DFT results

[r²SCAN] LiZn2BO4 [Pnma]: energy of formation = -2.07 eV per atom